Simulation summary

Crystal & Case & Functional & Remark & Piezoelectric constant e33 [C/m²] & Piezoelectric constant e31 [C/m²] & Piezoelectric constant e15 [C/m²] & Piezoelectric constant e31,f of a clamped film [C/m²] \\
\hline
zinc- and silicon-codoped wurtzite AlN, with 8.33% and 8.33% of cation sites occupied, respectively & stress-free, one quasi-random Al40Zn4Si4N48 cell, single domain & HSE06 & not checked against measurements & 1.41 & -0.58 & -0.32 & -0.98 \\